Calculated properties

- bare Co(0001), surface Co atom (bonded to 9 Co, and to B of the adsorbate; 0.1 Å above the adsorbate-free surface's top heavy atom; one of 2 alike) beside reacted B2H6 (split into B2H5 (on Co) and H (on Co)), coverage 1.19 per nm²: RPBE ΔSCF on r2SCAN+rVV10 geometries (remark: its lab check passed, but had no case like this; its calibration, in a metal, may not carry over; other products may be lower; about the mean of a spin-split line) cobalt 2p3/2 electron binding energy below the Fermi level after calibration against a single experimental peak 778.11 eV